Computed values

- HfF4(100), reaction Hf* + 4 F* + SiCl4(g) → Hf vacancy + HfF3Cl(g) + SiFCl3(g) at a top Hf atom (originally bonded to 6 F), 1.52 nm² cell: r²SCAN+rVV10 (remark: this method missed its lab check on which materials etch) ΔE_rxn per atom removed (overall reaction) 3.28 eV
- clean RuAl(110), C atom (bonded to 2 H, C and S) of intact adsorbed BuSH, surface concentration Γ = 1.00 nm⁻²: PBEsol ΔSCF on r²SCAN+rVV10 geometries (remark: its lab check passed, but had no case like this; at best metastable, as a reacted form is lower) C 1s binding energy (referenced to the Fermi level, calibrated to one measured line) 285.00 eV
- amorphous SiO₂ with 4.1 × 10¹⁴ Si-CH₃ groups/cm², etch step (*O)3Si(CH3) + HF(g) + H2O(g) → (*O)2SiF(CH3) + *OH + H2O(g) (HF breaking the Si-O back bond, with H2O as the proton's relay), at the silicon atom originally bound to oxygen at 1.61, 1.64 and 1.66 Å and to carbon at 1.84 Å, with the 1.66 Å bond being cleaved, 1.45 nm² slab model: r²SCAN+rVV10 (remark: not checked against measurements; one patch of a glass that a learned potential made; one site of one small amorphous model) simultaneous adsorption energy of both reactant molecules (below zero when bound) -1.14 eV, energy of the separated products relative to the separated reactants for the best site found -1.86 eV
- rocksalt MgO with 2 Mg replaced by Be in a supercell of 16 formula units, (001)-oriented film, -2% biaxial epitaxial strain, one SQS supercell, P1 symmetry, apc ≤ bpc: DFT-LDA (remark: the same calculation in r2SCAN+rVV10 missed its lab check; r2SCAN+rVV10 missed a lab check of how strain shifts anatase's soft mode) a-axis soft-mode frequency 519 cm^-1, b-axis soft-mode frequency 199 cm^-1, soft-mode frequency (E ∥ c) 381 cm^-1, fractional soft-mode contribution to ε_ion along a 0.09, relative contribution of the soft mode to the lattice dielectric constant along b 0.10, relative weight of the soft mode in the phonon part of the permittivity (E ∥ c) 0.14
- the reaction chain-C6* → 2 CCC* on Al-terminated Al3Ta(110), chain-C6: a chain of bare carbon atoms: harmonic transition-state theory on RPBE//rev-vdW-DF2 decadic logarithm of the forward rate coefficient in s⁻¹ at 200 °C -0.3, decadic logarithm of the forward rate coefficient in s⁻¹ at 300 °C 2.0, decadic logarithm of the forward rate coefficient in s⁻¹ at 400 °C 3.7, log10 kb (s⁻¹ per site, unit coverages) at 300 °C -16.7
- wurtzite Al0.67Sc0.33N with P on 4.17% of the anion sites, stress-free, one quasi-random Al32Sc16P2N46 cell, single domain: r²SCAN+rVV10 (remark: not checked against measurements) piezoelectric modulus e33 2.13 C/m², piezoelectric modulus e31 -0.63 C/m², piezoelectric modulus e15 -0.24 C/m², piezoelectric stress constant e31,f of a clamped thin film -1.74 C/m²
- gas-phase dissociative ionization e⁻ + Zn(tBu) → Zn⁺ + tBu + 2 e⁻: PBE0-D3(BJ)//ωB97X-D3(BJ) (remark: not checked against measurements) thermochemical threshold at 0 K 9.53 eV
- tetragonal Mo₂N (I4₁/amd, No. 141), Al diffusing by the vacancy mechanism, replacing molybdenum, with a molybdenum-site vacancy as its partner: RPBE on r²SCAN geometries (remark: the same calculation in r2SCAN missed its lab check; the host's order may not be its lowest; the perfect host can distort, which makes this less sure; the ideal crystal is unstable in this method; may not be converged with the cell's size) Q at fixed vacancy concentration 2.61 eV
- monoclinic HfO2 (P21/c), Mo on Hf's site, charge +2, no free-carrier scattering, 1e20 defects/cm³: r²SCAN + T-matrix and Boltzmann transport (remark: this method missed its lab check on dopants that give free carriers; the host's anharmonic force constants fit less well than usual) mean phonon-defect scattering rate at 1.5 THz (mass perturbation only) 0.25 ns⁻¹, mean phonon-defect scattering rate at 2 THz (mass perturbation only) 0.83 ns⁻¹, mean phonon-defect scattering rate at 3 THz (mass perturbation only) 5.8 ns⁻¹, mean phonon-defect scattering rate at 4 THz (mass perturbation only) 23 ns⁻¹, mean phonon-defect scattering rate at 6 THz (mass perturbation only) 36 ns⁻¹, mean phonon-defect scattering rate at 8 THz (mass perturbation only) 51 ns⁻¹
- a-InGaZnO₄, O atom (bonded to 1 Ga and 2 Zn; 2.84 Å from the defect) at an O vacancy (charge 0; the missing O was bonded to 2 In, 1 Ga and 1 Zn; nearest metals In at 1.8 Å, Zn at 1.9 Å, Ga at 2.2 Å, In at 2.7 Å and Zn at 3.2 Å): HSE06 on r²SCAN geometries (remark: such values missed their lab check; a learned potential made the glass) nuclear quadrupole coupling constant C_Q of ¹⁷O 5.77 MHz
- gas-phase dissociation MoCpCl(CO)2 → MoCpCl(CO) + CO: B2GP-PLYP-D3(BJ)//ωB97X-D3(BJ) (remark: not checked against measurements; a ground state's spin is unsure) 0 K bond dissociation energy 1.78 eV
- rock-salt MgO, Ag interstitial: r²SCAN with HSE06 band edges (remark: a lower state may be missing; the carriers may be the host's own; a charge may not be stable) most positive stable charge state 3 e